Computed values

Q: What does DFT-r2SCAN give for CeEu4S5 [I4/mmm]?
A: The enthalpy of formation is -2.43 eV/atom.

Q: What does r2SCAN+rVV10 give for C₁₀H₅N₃O₂ [#33]?
A: The enthalpy of formation is 0.11 eV/atom.

Q: What does DFT-r2SCAN give for L12 Mn₃Sb?
A: The enthalpy of formation is -0.08 eV/atom.

Task: estimate the r2SCAN+rVV10 result for CsNpAu₂Sb₂ [#164].
Answer: enthalpy of formation -0.67 eV/atom

Q: What does r2SCAN+rVV10 give for Na₂CdBr₄ [#65]?
A: The enthalpy of formation is -1.47 eV/atom.

Q: What does DFT-r2SCAN give for LaNi₂RuB [#123]?
A: The enthalpy of formation is -0.31 eV/atom.

Q: What does DFT-r2SCAN give for Sc₄Pd₂AgIn [#166]?
A: The enthalpy of formation is -0.63 eV/atom.

Task: estimate the r2SCAN+U result for tetragonal Ca₃Mn₂Ge₃O₁₂ garnet.
Answer: enthalpy of formation -2.50 eV/atom